Computed values

Formula & Space group & Method & Electronic DOS in a window of about ±0.4 eV centered on the Fermi energy [states/eV per atom] & GH [GPa] & Modulus of elasticity (Hill average) [GPa] & C11 [GPa] & C12 [GPa] & C13 [GPa] \\
\hline
Sr₂RhCoSi₂ & P4̄m2, tetragonal & HSE & 0.381 & 30.11 & 71.66 & 142.0 & 28.65 & 17.21 \\